Computed values

Formula	Space group	Case	Functional	Remark	Energy relative to the P3m1 order with 33% unlike pairs [meV/atom]
trigonal Ga$_{2}$AlN$_{3}$	P3m1	P3m1 atomic arrangement with 17% mixed pairs	r²SCAN+rVV10	doubtful: it includes the strain energy of another functional's geometry	-0.705
trigonal In$_{3}$P$_{2}$As	P3m1	P3m1 atomic arrangement with 17% mixed pairs	r²SCAN+rVV10	doubtful: it includes the strain energy of another functional's geometry	-0.321
InGaAlP3	P3m1	P3m1 order with 17% unlike pairs	MACE-MPA-0 (machine-learned potential)	-	-0.227
trigonal Cd$_{2}$SSe	P3m1	P3m1 atomic arrangement with 17% mixed pairs	RPBE	-	-0.212
hexagonal MgCd$_{2}$Se$_{3}$	P6$_{3}$mc	-	GGA-PBEsol	doubtful: it includes the strain energy of another functional's geometry	0.105
rhombohedral InAlSb$_{2}$	R3m	-	PBE+D3(BJ)	doubtful: it includes the strain energy of another functional's geometry	-0.897
trigonal GaAlN$_{2}$	P3m1	P3m1 atomic arrangement with 50% mixed pairs	PET-OMAD-S+D3(BJ) (machine-learned potential)	-	-0.095